crystal & space group & case & functional & remark & result \\
\hline
H$_2$* on Ni/Si-terminated NiSi(111) precovered with 6.9 Cl*/nm² & - & A = 1.16 nm² & r²SCAN+rVV10//rev-vdW-DF2 & the same calculation in rev-vdW-DF2 missed its lab check on clean surfaces & binding energy to the surface (negative if bound) -0.07 eV; weakening of adsorption relative to the clean surface (positive if weaker) -0.01 eV \\
GaN (gallium nitride) & - & iron-on-gallium substitution paired with a phosphorus-on-nitrogen substitution, charge +1, spin 2, about C3v symmetry, nucleus: Ga with 4 N at 1.94 to 1.99 Å, 4.76 Å from the atom with the most spin & r²SCAN on HSE06 geometries & may be spin-contaminated & e²qQ/h for ⁶⁹Ga 11.3 MHz; atomic spin population (Voronoi partitioning) 0.002 electrons \\
clean InN(0001)-(2×2) with In adatoms & - & reaction B(C2H5)3(g) → B(C2H5)2* + C2H5* (dissociative adsorption; B(C2H5)2 goes to the In adatom and C2H5 to the In rest atom) at an adatom and the nearest rest atom (bare In and bare In), surface supercell of 1.30 nm² & r²SCAN+rVV10 & this method missed its lab check on barriers; its electronic state is in doubt; the path was followed in a higher electronic state; the surface has already gained unpaired spins & activation barrier from the adsorbed state 1.11 eV; maximum uphill energy along the reaction pathway, from any state to any later one 1.11 eV \\
BPSG with an atomic ratio B:P:Si = 3:2:14 (modeled as Si$_{28}$B$_6$P$_4$O$_{75}$) & - & reaction Si-O + HCl → Si-Cl + H-O of one molecule with one Si-O bond, average of 3 typical bonds & r²SCAN on r²SCAN+rVV10 geometries & the same calculation in r2SCAN+rVV10 missed its lab check on reaction energies; the glass is a bond-switching model; at some sites the attacked bond doesn't fully break & energy of reaction from the separated gas molecule and glass, negative when energetically favored 1.41 eV \\
amorphous In-Ga oxide (In:Ga = 1:5) & - & O atom (of a hydroxyl; neighbours Ga at 1.86 Å (which has 5 O), In at 2.26 Å (6 O); H at 0.982 Å; 0.98 Å from the defect) at interstitial H (charge +1; as a hydroxyl; nearest metals Ga at 2.3 Å, Ga at 2.5 Å, Ga at 2.7 Å, In at 2.9 Å and In at 3.1 Å), 1 eV broadening, energy scale calibrated to ZnO's measured peak & r²SCAN with half a core hole & such values missed their lab check; a learned potential made the glass & O K-edge absorption onset at a cross section of 0.25 Mb 533.70 eV; O K-edge XAS intensity-weighted average energy (IWAE, 528–548 eV) 540.44 eV; photon energy hν of the single maximum in the O K-edge photoabsorption cross-section 540.8 eV \\
In-Ga-O in the amorphous phase (In:Ga at. ratio 3:1) & - & In atom (bonded to 5 O; to 6 O without the defect; 3.60 Å from the defect) at an O vacancy holding two H (charge 0; as two H on metals; the missing O was bonded to 4 In; nearest metals In at 2.2 Å, In at 2.2 Å, In at 2.2 Å, In at 2.4 Å and In at 3.7 Å) & LAK on r²SCAN geometries & such values missed their lab check, which had only other elements; a learned potential made the glass; the sign means little, as η is near 1 & ¹¹⁵In quadrupole coupling C_Q (eQV_zz/h) 265 MHz \\
hexagonal La2O3 & P-3m1 & Bi on La's site, charge +2, on the O site with 4 La at 2.37 to 2.45 Å, atom: O with 1 Bi at 2.21 Å and 5 La at 2.65 to 3.25 Å, 2.2 Å from the defect & r²SCAN & - & ground-state Bader charge of O -1.29 e; defect-induced change in the Bader charge on oxygen 0.15 e \\
o-hafnia & Pca2$_1$, #29 & scandium-on-hafnium substitution paired with a tantalum-on-hafnium substitution, charge -1, spin 1/2, about C1 symmetry, nucleus: O with 1 Ta at 2.13 Å and 3 Hf at 2.13 to 2.24 Å, 2.13 Å from the atom with the most spin & r²SCAN on HSE06 geometries & the electron may be partly the host's own & e²qQ/h for ¹⁷O 0.93 MHz; atomic spin population (Voronoi partitioning) 0.039 electrons \\
the reaction Al(CH3)3* → Al(CH3)2* + CH3* on Al/Sc-terminated Al3Sc(111) precovered with 8.6 Cl per nm² & - & 1.16 nm² cell & optB88-vdW//rev-vdW-DF2 & this method puts whole depositions too far uphill; the layer rearranges into a higher form than its reference, and a lower one may exist & surface reaction energy ΔE, each adsorbate in its own cell -0.46 eV \\
Si$_2$H$_6$* dissociating to SiH$_3$SiH$_2$* + H* on Co/Si-terminated CoSi(100) at 0.6 iPr-dad/nm² & - & 1.56 nm² cell, iPr-dad: 1,4-diisopropyl-1,4-diazabutadiene & rev-vdW-DF2 & this method missed its lab check on clean surfaces' barriers; it may split as it lands & E$_a$ from the adsorbed reactant 0.29 eV \\
W substituting for Mo in an isolated 2H-MoS$_2$ monolayer biaxially stretched by 2% & - & - & r²SCAN+rVV10 & not checked against measurements & neutral formation energy from bcc W and bcc Mo 0.21 eV \\
Ga-Zn-O in the amorphous phase (Ga:Zn at. ratio 2:1) & - & Ga atom (bonded to 5 O; to 4 O without the defect; 3.71 Å from the defect) at interstitial H (charge -1; as H on metal; nearest metals Ga at 1.5 Å, Ga at 2.6 Å, Ga at 2.8 Å, Ga at 3.1 Å and Zn at 3.1 Å) & r²SCAN & not checked against measurements; a learned potential made the glass; usually not the lowest form at this charge; includes a lasting rearrangement of the glass; without the cell's charged background, about 0.2 eV higher per unit of positive charge; with the core hole its sign may differ & Ga 1s BE shift (initial state only) vs. mean Ga BE of the defect-free film 0.07 eV; initial-state ΔBE(Ga 1s) vs. the same atom without the defect -0.30 eV \\
Ga-Zn-O in the amorphous phase (Ga:Zn at. ratio 1:5) & - & O atom (bonded to 1 Ga and 2 Zn; 3.70 Å from the defect) at an O vacancy (charge 0; the missing O was bonded to 4 Zn; nearest metals Zn at 1.5 Å, Zn at 1.8 Å, Zn at 1.9 Å, Zn at 2.5 Å and Zn at 3.3 Å) & HSE06 on r²SCAN geometries & such values missed their lab check; a learned potential made the glass & ¹⁷O quadrupolar coupling constant C_Q 5.38 MHz \\
the aqueous cleavage of the Sn-O bond of Sn(OH)3-OSn(OH)3 (a cluster model of SnO2) by HF2⁻ & - & 6 further explicit waters, etchant at 1 mol/L, a path on which the metal first binds the new group & r²SCAN-D4/SMD//B3LYP-D4 & this method missed its lab check; includes the metal's uptake of water; the metal may hold too few waters; forms with a further bridge, which can be much lower, were left out & ΔG$_{RC}$ relative to isolated reactants (T = 25 °C) -137.7 kJ mol⁻¹; Gibbs energy of activation for TS1 measured from the separated reactants (Sn-F formation and H transfer, 25 °C) -84.8 kJ mol⁻¹; ΔG(INT1) at 25 °C relative to separated reactants (scissile bond intact, incoming non-water ligand coordinated to the metal) -148.4 kJ mol⁻¹; ΔG of TS2 vs. separated reactants (Sn–F formation, 25 °C) -106.8 kJ mol⁻¹; relative free energy of the bond-intact second intermediate bearing a new non-aqua ligand on the metal (25 °C, sum of isolated reactants set to zero) -175.0 kJ mol⁻¹; ΔG(separated reactants → H-transfer TS3) at 25 °C -127.0 kJ mol⁻¹ \\
hydrogenated a-SiC containing 42 atom % H (Si$_{40}$C$_{44}$H$_{60}$ supercell) & - & reaction Si-CH3 + CH3OH → Si-OCH3 + CH4 of one molecule with one Si-CH3 bond, single Si–C bond (1.87 Å) selected for a low-lying transition state, with the Si under attack coordinated by 1 H + 3 C and the leaving C coordinated by 3 H + 1 Si, angles to the bond 107°, 112° and 114° & PBE0-D3(BJ) on r²SCAN+rVV10 geometries & not checked against measurements; the glass is a bond-switching model & insertion energy of the intact molecule from the gas phase to a site beside the bond in the empty glass -0.12 eV \\
AlN (aluminum nitride) & - & osmium-on-aluminum substitution, charge -1, spin 1, about C3v symmetry, nucleus: Os with 4 N at 2.11 to 2.17 Å, part of the defect and with the most spin & r²SCAN on HSE06 geometries & transition-metal guests' couplings missed their lab check; the orbital term is left out, and may be large; the isotropic part lacks core polarization; in a test radical the isotropic part was over 25% off the all-electron value & dipolar hyperfine coupling constant T of ¹⁸⁹Os (A$_∥$ = A$_{iso}$ + 2T) -73.0 MHz \\
In-Ga-O in the amorphous phase (In:Ga at. ratio 2:1) & - & O atom (bonded to 4 In; to 4 In and 1 Ga without the defect; 2.57 Å from the defect) at an O vacancy holding two H (charge 0; as two H on metals; the missing O was bonded to 1 In and 2 Ga; nearest metals Ga at 2.0 Å, Ga at 2.1 Å, In at 2.4 Å, In at 2.9 Å and Ga at 3.6 Å) & HSE06 on r²SCAN geometries & such values missed their lab check; a learned potential made the glass & ¹⁷O quadrupolar coupling constant C_Q 1.70 MHz \\
α-quartz germania & P3$_1$21, #152 & iron at an interstitial site, most stable configuration on the diffusion path & r²SCAN & the supercell may bias an open shell's anisotropy; not checked against measurements & minimum principal component of the elastic dipole tensor, charge state +3, Fermi level at the valence band maximum (positive for expansion) -4.2 eV; intermediate principal value of the elastic dipole tensor (positive = expansive) for charge state +3, Fermi level at the VBM -0.1 eV; largest eigenvalue of the defect force-dipole tensor at charge +3, with the Fermi level at the valence band edge (positive when the defect expands the lattice) 2.0 eV \\
4H-SiC & P63mc & C on Si's site next to Cl on C's site, 4H polytype, charge 0, spin 1/2, on the hexagonal site of C and the quasi-cubic site of Si, about Cs symmetry, nucleus: C with 4 Si at 1.88 to 1.89 Å, 4.4 Å from the atom with the most spin & HSE06 & - & principal ¹³C hyperfine coupling constant of smallest magnitude 23.4 MHz; principal ¹³C hyperfine coupling constant of intermediate magnitude 23.5 MHz; principal ¹³C hyperfine coupling constant of largest magnitude 27.6 MHz; core contribution to A$_{iso}$(¹³C) -0.90 MHz \\
splitting of surface-bound SiH$_3$Cl into adsorbed SiH$_2$Cl and one hydrogen adatom on the silicon-terminated (112) face of tetragonal WSi$_2$ precovered with 16.9 fluorine atoms per square nanometer & - & A = 1.24 nm² & rev-vdW-DF2 & this method missed its lab check on clean surfaces' barriers; the surface itself rearranges; the layer has a lower arrangement that the search missed; the barrier may be too high, as the path starts above the reactants' lowest state; the layer rearranges into a higher form than its reference, and a lower one may exist; may include a further rebuilding of the surface & E$_a$ from the adsorbed reactant 2.44 eV \\
C(110):H diamond & - & neutral Ge atom on C's site, surface supercell of 1.07 nm² & r²SCAN+rVV10 & - & avg. Ge-host bond length (top atomic layer) 1.88 Å; average bond length between Ge in the second atomic layer and its host neighbors 1.81 Å; mean Ge–host bond distance with Ge in the 3rd atomic layer 1.78 Å; average bond length between Ge and its host neighbors in the fourth atomic layer 1.77 Å; ⟨d(Ge–host)⟩, layer 5 1.77 Å \\
amorphous In2O3 & - & reaction In-O + HBr → In-Br + H-O of one molecule with one In-O bond, at one 2.24 Å bond picked for a low transition state, with the attacked In bonded to 5 O, and the leaving O to 4 In at angles of 97°, 101° and 135° to the bond & rev-vdW-DF2 on r²SCAN+rVV10 geometries & the same calculation in r2SCAN+rVV10 missed its lab check on reaction energies; a learned potential made the glass; other bonds change too; the search is unsure in glasses with a metal; the molecule falls apart with no barrier & energy of reaction from the separated gas molecule and glass, negative when energetically favored 1.10 eV \\
Ni atom dissolved interstitially in amorphous SiBCN with 8% H content & - & in charge state -1, E$_F$ = (E$_{VBM}$ + E$_{CBM}$)/2, averaged over the most favourable site per cell & r²SCAN & not checked against measurements; the glass is a bond-switching model; the guest binds to a flaw of the glass in some cells; the glass settled further in some cells & E$_{sol}$ vs. bulk Ni 0.99 eV; solution energy referenced to the isolated Ni atom -3.60 eV \\
TaSi$_2$ (tantalum disilicide) & P6$_2$22, #180 & freestanding NW (wire axis ∥ [2-1-10], D = 1.18 nm), 36 atoms per unit cell, composition Ta$_{12}$Si$_{24}$ & r²SCAN & partly reconstructed from the ideal cut; magnetic here, unlike the bulk, perhaps spuriously & maximum atomic magnetic moment 0.18 Bohr magnetons; minimum atomic magnetic moment m$_{min}$ (negative when opposite to the largest moment) -0.04 Bohr magnetons; signed sum of atomic magnetic moments in the 36-atom cell 0.22 Bohr magnetons \\
V_Si near the SiO$_2$/4H-SiC(1-100) interface & - & depth 1.1 Å on the 4H-SiC side of interface 2, 3C+1O coordination & HISS & one site in one model; one charge is only metastable; includes a wider rearrangement of the stack; its rebonding leaves an atom further out short of a bond; not converged with the cell's size; the same calculation in HSE06 missed its lab check & position of the -3/-4 charge transition level relative to the valence-band maximum of 4H-SiC 4.32 eV \\
amorphous In-Ga-Zn-O (In:Ga:Zn = 1:3:6) & - & O atom (neighbours Ga at 1.83 Å (which has 4 O), Zn at 2.03 Å (4 O), In at 2.10 Å (6 O)), pristine structure from quench run 7 & r²SCAN & not checked against measurements; a learned potential made the glass & O 1s BE shift (initial state only) vs. mean O BE of the defect-free film -0.32 eV \\
GaP (gallium phosphide) & F-43m, #216 & Si_P at the P core of the Lomer edge dislocation, Burgers vector 1/2⟨110⟩, line along ⟨110⟩, glide plane (001), core structure: 5/7 ring, one defect per 15.4 Å of line & r²SCAN & the crystal between the cell's cores is strongly sheared & shortest interatomic distance from Si in the bulk crystal (charge state -1) 2.35 Å; net charge on the silicon atom from Löwdin population analysis, for the bulk defect with total charge -1 -0.08 e \\
(Ca, Zr)-codoped w-GaN with Ca on 16.7% and Zr on 16.7% of cation sites & - & (0001) thin film under -2% biaxial strain, one quasirandom Ga$_{32}$Ca$_8$Zr$_8$N$_{48}$ supercell, monodomain state & r²SCAN & not checked against measurements & stiffness matrix element C11 250 GPa; stiffness matrix element C12 130 GPa; stiffness matrix element C13 115 GPa; stiffness matrix element C33 255 GPa; stiffness matrix element C44 54 GPa \\
Al(CH$_3$)$_3$* dissociation to Al(CH$_3$)$_2$* + CH$_3$* on Rh(111) with 1.3 acac/nm² preadsorbed & - & 1.57 nm² cell, acac: acetylacetonate & optB88-vdW//rev-vdW-DF2 & the same calculation in rev-vdW-DF2 missed its lab check on clean surfaces' barriers; the clean surface's cell may differ in width; the top lies below the separated reactants or products & ΔΔE_TS (covered − clean, each vs. gas phase) -0.02 eV \\
amorphous In-Zn oxide (In:Zn = 1:2) & - & O atom (bonded to 2 In and 2 Zn at 1.96 to 2.21 Å), defect-free, quenched sample 3 & r²SCAN with semicore states & such values missed their lab check; a learned potential made the glass & ¹⁷O quadrupolar coupling constant C_Q 2.09 MHz \\
amorphous InGaZnO4 with 6.9 OH per nm² & - & band of the Hf-O stretch of O bonded to Hf and two Zn (mixed with the symmetric Zn-O stretch of O bonded to Hf and two Zn; one mode per cell) at the reacting site after the step O-H* + O-HfCl3* → (O)2HfCl2* + HCl (earlier: HfCl4 binds at O-H and loses Cl as HCl), 1.2 nm² cell & rev-vdW-DF2 & not checked against measurements; one small patch, and a learned potential made the glass; the product may have lower forms & infrared intensity I$_⊥$ (per cell, field perpendicular to the surface plane) 45 km/mol \\
prereaction complex for the ligand exchange Rh(CH$_2$CHCH$_2$)$_3$(g) + Zn(C$_2$H$_5$)$_2$(g) → Rh(CH$_2$CHCH$_2$)$_2$(C$_2$H$_5$)(g) + Zn(CH$_2$CHCH$_2$)(C$_2$H$_5$)(g) & - & S = 0 & PW6B95-D3(BJ)//ωB97X-D3(BJ) & not checked against measurements & enthalpy at 298 K with respect to the infinitely separated reactants -22.6 kJ mol⁻¹ \\